We ran r²SCAN-D4/SMD//B3LYP-D4 with 12 explicit outer waters on the formation of [GeF3(OH)(H2O)2] and H2O from [GeF2(OH)2(H2O)2] and HF in aqueous solution (remark: not checked against measurements, and ωB97M-V/SMD's mean absolute error on binding constants is 1.8 log units) and found that its log10 of the equilibrium constant at 25 °C is 4.8.
We ran transition-state theory with Eckart tunneling on ωB97M-V//ωB97X-D3(BJ) on the protonolysis channel of the gas-phase MoCl4 + (CH3)3CNH2 reaction leading to Mo((CH3)3CNH)Cl3 + HCl (remark: this method missed its lab check on rates) and found that its log10 of the rate constant in cm³ molecule⁻¹ s⁻¹ (100 °C, high-pressure limit) is -19.3, its log10 of the rate constant in cm³ molecule⁻¹ s⁻¹ (200 °C, high-pressure limit) is -18.3, its log10 of the rate constant in cm³ molecule⁻¹ s⁻¹ (300 °C, high-pressure limit) is -17.7 and its log10 of the rate constant in cm³ molecule⁻¹ s⁻¹ (400 °C, high-pressure limit) is -17.1.
We ran HSE06 on r²SCAN geometries on In2O3 (Ia-3) at a substitutional Y doping level of 1.9×10²¹/cm³ (6.25% of In positions) (neutral dopant in a periodic supercell, site coordinated by 6 O, undoped r2SCAN lattice parameters, site symmetry 2, without SOC) (remark: this method missed its lab check; another form is close in energy, and other methods may prefer it) and found that its theoretical change in the band gap on doping (between the host-like band edges) is 0.232 eV.
When an O atom (bonded to 2 In and 1 Zn at 1.84 to 2.14 Å) in reduced-density amorphous InGaZnO4 (ρ = 5.53 g cm⁻³) (non-defective cell, melt-quench realization 3) is calculated with LAK on r²SCAN geometries (remark: such values missed their lab check; a learned potential made the glass), the quadrupole coupling C_Q of ¹⁷O is 4.61 MHz.
When atomic bromine adsorbed as a layer on Hf/N-terminated HfN(100) (1.03 nm² surface supercell) is calculated with optB88-vdW//rev-vdW-DF2 (remark: not checked against measurements; the surface itself rearranges; at best metastable in rev-vdW-DF2; a forced packing, past saturation; the program warned about an electronic state), the mean formation energy per adsorbate (10.7 per nm², against Br2(g)) is -1.89 eV.
We ran RPBE on rescaled r²SCAN geometries on a suspended (0001)-oriented film, 2.41 nm in thickness, of WC (P-6m2, #187) (thickness 17 atomic layers, two W-terminated surfaces, T = 300 K, I ∥ [11-20]) (remark: not checked against measurements) and found that its ballistic conductance per width is 10.1 G₀/nm, its ballistic conductance per cross-sectional area is 0.323 ×10¹⁵ S/m², its ratio to the bulk's ballistic conductance per area is 1.17 and its ratio to the bulk's conductivity (at the same constant relaxation time) is 1.16.
When the reaction O-[C4H12NSi]* + Mo(NtBu)2(NMe2)2 → O-Mo(NtBu)2(NMe2)* + [C4H12NSi]NMe2 (Mo(NtBu)2(NMe2)2 = bis(tert-butylimido)bis(dimethylamido)molybdenum) at a full inhibitor layer of bis(dimethylamino)dimethylsilane (bound by SiMe2(NMe2)2 + H* → SiC4H12N* + C2H7N; 2.1 per nm²) on amorphous SiO2 film surface with an areal OH density of 4.1/nm² (surface cell area 1.45 nm², p = 10 Pa) is calculated with transition-state theory on HSE06-D3(BJ)//r²SCAN+rVV10 (remark: not checked against measurements; from a constrained structure, not a true saddle; one patch of a glass that a learned potential made; the slab has a lower form; with estimated vibrations), the log10 of the net rate per site in s⁻¹, ignoring competing reactions (150 °C) is -25.9, the log10 of the net rate per site in s⁻¹, ignoring competing reactions (250 °C) is -22.5 and the log10 of the net rate per site in s⁻¹, ignoring competing reactions (350 °C) is -20.1.
When an isolated Nb⁰–Sb⁰ atom pair (ΔE = E_pair − ΣE_atom, lowest electronic state identified) is calculated with scalar-relativistic r²SCAN (remark: not checked against measurements), the interaction energy (0.35 Å apart) is 8269.2 eV, the interaction energy (0.4 Å apart) is 5670.7 eV, the interaction energy (0.45 Å apart) is 4054.9 eV, the interaction energy (0.5 Å apart) is 3008.2 eV, the interaction energy (0.6 Å apart) is 1735.9 eV and the interaction energy (0.7 Å apart) is 1016.2 eV.
We ran r²SCAN+rVV10 on (cyclopentadienyl)tris(dimethylamido)hafnium adsorbed on a full inhibitor layer of trichloro(propyl)silane (bound by Si(nPr)Cl3 → SiC3H7Cl2* + Cl*; 2.0 per nm²) on clean Cu(111) (1.48 nm² surface unit cell) (remark: not checked against measurements) and found that its molecular adsorption energy (negative if bound) is -0.85 eV.
When the gas-phase reaction Ta(NEt2)5 + H2S → Ta(NEt2)4(SH) + HNEt2 is calculated with PBE0-D3(BJ) (remark: not checked against measurements; the barrier from the reactants' complex may be much higher), the activation enthalpy at 298 K (one step, from separated reactants) is 24.4 kJ/mol and the activation entropy at 298 K and 1 bar (one step, from separated reactants) is -178 J/(mol K).
When L12 Au3Cu is calculated with r²SCAN + Boltzmann transport (remark: this method missed its lab check), the phonon-limited resistivity at 295 K is 4.92 μΩ cm, the phonon-limited resistivity at 373 K is 6.26 μΩ cm and the phonon-limited resistivity at 673 K is 11.2 μΩ cm.
We ran PBEsol on Ge-alloyed polar Pca2₁ Hf0.25Zr0.75O2 with Ge on 3.12% of cation sites (zero stress, single Zr24Hf7GeO64 SQS, single domain, axis 1 ∥ long axis, axis 3 ∥ P (fluorite reference)) (remark: not checked against measurements) and found that its elastic constant C44 is 80 GPa, its elastic constant C55 is 78 GPa and its elastic constant C66 is 115 GPa.
We ran PBEsol on r²SCAN+rVV10 geometries on an MFM capacitor at V = 0 (film: Pca21 Hf0.5Zr0.5O2 (111), both electrodes: Ru (0001)) (6 cation planes thick, ordered alloy, at -2% biaxial strain, hcp Ru strained to fit the film, abrupt single-domain model, polarization counted from cubic fluorite) (remark: not checked against measurements) and found that its out-of-plane electric field in the film (negative if it opposes the polarization) is 1.4 MV/cm.
When the dissociation of Rh(acac)3* into Rh(acac)2* and acac* on Rh(111) with 5.1 preadsorbed H atoms per nm² (1.57 nm² cell, acac: acetylacetonate) is calculated with RPBE//rev-vdW-DF2 (remark: DFT didn't follow the whole path; the clean surface's value is doubtful), the energy of the transition state less that on the clean surface, both relative to the gas is 0.33 eV.
We ran r²SCAN+rVV10 on MeNH2 adsorbed on fluorinated α-Al2O3(0001), with 15.3 bridging F per nm² (molecular adsorption, coverage 0.73 nm⁻²) and found that its net Bader charge on the adsorbate is 0.04 e and its vacuum level shift on adsorption is -0.47 eV.
When an interstitial Ga atom in fluorinated silicate glass (SiOF) containing 7% F (mean over the most stable site of each cell) is calculated with r2SCAN (remark: not checked against measurements; the glass is a bond-switching model; inside a band), the transition level above valence band (+3/+1) is -0.05 eV.
When the gas-phase reaction AlMe3(thf) → AlMe3 + THF (thf: tetrahydrofuran) is calculated with a collision-limit estimate on PBE0-D3(BJ) (remark: not checked against measurements), the log10 of an upper bound on the high-pressure rate constant in s⁻¹ (200 °C) is 8.6, the log10 of an upper bound on the high-pressure rate constant in s⁻¹ (300 °C) is 10.3 and the log10 of an upper bound on the high-pressure rate constant in s⁻¹ (400 °C) is 11.4.
When an adlayer of atomic Cl on Si-terminated hexagonal MoSi2(10-11) (1.07 nm² cell) is calculated with rev-vdW-DF2, the work function (0.9 per nm²) is 4.94 eV, the mean Bader charge per adsorbate (0.9 per nm²) is -0.69 e, the work function (3.7 per nm²) is 5.03 eV and the mean Bader charge per adsorbate (3.7 per nm²) is -0.70 e.
We ran PW6B95-D3(BJ)//ωB97X-D3(BJ) on the reactant complex for gas-phase abstraction from YCl3 by SiH3 to give YCl2 and SiH3Cl (S = 1/2) (remark: not checked against measurements) and found that its enthalpy at 298 K relative to the separated reactants is -43.4 kJ/mol.
We ran rev-vdW-DF2 on SiCl2F2(ads) → SiCl2F(ads) + F(ads) on NiSi(111) with mixed Ni/Si termination (remark: not checked against measurements) and found that its reaction energy (each species adsorbed separately) is -1.18 eV.
When iridium adatoms on the (211) face of iridium (1.09 nm² surface supercell) is calculated with RPBE//rev-vdW-DF2 (remark: not checked against measurements; lies above a mixture of thinner and denser layers in rev-vdW-DF2), the mean formation energy per adsorbate (3.7 per nm², against Ir(s)) is 0.15 eV, the mean formation energy per adsorbate (9.1 per nm², against Ir(s)) is 0.08 eV, the mean formation energy per adsorbate (12.8 per nm², against Ir(s)) is 0.07 eV and the mean formation energy per adsorbate (14.6 per nm², against Ir(s)) is 0.06 eV.
We ran RPBE//r²SCAN+rVV10 on the reaction Bi (adatom) + Ge (top layer) → Bi (top layer) + Ge (adatom) (an adatom's exchange into the top layer) on clean Ge(001)-2×1 (2.56 nm² cell) (remark: not checked against measurements) and found that its activation barrier is 0.72 eV and its reverse barrier is 0.72 eV.
We ran CCSD(T)-corrected RPA+rSE//r²SCAN+rVV10 on acetylacetone (enol) adsorbed on Si(111), with one H on each top Si atom (molecular adsorption, coverage 0.87 nm⁻²) (remark: not checked against measurements; at best metastable, as a reacted form is lower in r2SCAN+rVV10) and found that its adsorption energy (negative if bound) is -0.35 eV.
When an O atom occupying a C lattice site adjacent to a Ge atom occupying a Si lattice site (O_C–Ge_Si) in 4H-SiC (4H polytype, charge state +2, C_3v symmetry) is calculated with PBEsol at r²SCAN's lattice, the mean distance from O to 3 Si neighbours (for the defect's O) is 1.939 Å.
When the I2-type BSF on (0001) in Ru (P6_3/mmc, #194) (normal strain of −3% across the plane (negative = compressive), σ⊥ held at the resulting value and its work included) is calculated with r2SCAN (remark: rough), the expansion normal to the fault is 0.07 Å.
We ran LDA on r²SCAN+rVV10 geometries on a free-standing (011) film of 5 cation layers cut from polar orthorhombic (Pmn21) HfO2 (indexed on a 3.4 × 5.1 × 3.8 Å cell, with 4 H2O taken up on each face per 43 Å² cell, faces named by its polarization as cut) (remark: not checked against measurements; the film left that phase as it relaxed, and what it became depends on the search) and found that its excess energy per surface area (mean of both faces, relative to the crystal and free H2O at 0 K) is -1.035 J/m² and its energy relative to the bulk monoclinic (P21/c) phase and free H2O at 0 K is -179.7 meV per cation.
We ran r2SCAN on the (010) 180° DW in polar Pca21-phase ZrO2 (tetragonal mode not reversed, polar layers unshifted, strain ⊥ P: 0% along a, +3% along b) (remark: not checked against measurements) and found that its wall energy is 238.6 mJ/m², its barrier for the whole wall to move one step (with oxygen staying in its cation tetrahedron) is 14.8 mJ/m² and its change in polarization across the wall (with oxygen staying in its cation tetrahedron) is 92.8 μC/cm².
We ran rev-vdW-DF2 on formation of cyclo[CH2CH2CHCHCH]* and H* from cyclo[CH2CH2CH2CHCH]* on the Al3Sc(111) facet with Al/Sc termination and found that its C-H distance in the transition state (breaking bond) is 1.58 Å, its magnitude of the transition state's imaginary frequency (rigid slab) is 795 cm-1, its net Bader charge on the adsorbate in the transition state is -1.15 e and its zero-point correction to the forward barrier is -0.17 eV.
We ran B2GP-PLYP-D3(BJ)//ωB97X-D3(BJ) on the gas-phase dissociative ionization e⁻ + Ru(C2Me2)(CO)3 → Ru(CO)3⁺ + MeC≡CMe + 2 e⁻ (C2Me2: 2-butyne) (remark: not checked against measurements) and found that its thermochemical threshold energy at 0 K is 9.81 eV.
When MoO(OH)Cl2 adsorbed on Si-terminated Mo3Si(110) is calculated with rev-vdW-DF2, the net Bader charge on the adsorbate is -2.10 e, the work function change on adsorption (one adsorbate per 1.35 nm²) is 0.42 eV and the highest harmonic wavenumber of the adsorbate is 3401 cm-1.
We ran r²SCAN+rVV10 on rutile-structured TiO2 ((100) film clamped to the lattice of SnO2, space group Pnn2) (remark: not checked against measurements) and found that its share of O in the valence band edge is 0.99, its share of Ti in the conduction band edge is 0.93 and its share of O in the conduction band edge is 0.07.
We ran r²SCAN+rVV10 on polar orthorhombic HfO2 (space group Pca2_1) with 3.12% of the cations replaced by Sc and 3.12% by Nb (zero stress, one Hf30ScNbO64 special quasirandom structure (SQS)) (remark: not checked against measurements) and found that its Hill bulk modulus is 226 GPa and its Hill shear modulus is 120 GPa.